First-principles data

a single Ta adatom at a B step (with a triangular microfacet) of Al(111) | RPBE (remark: the adatom is metastable, as it's lower once it enters or rearranges the surface; the adatom is partly embedded, or the surface buckles under it) | E(step foot) − E(terrace) -1.547 eV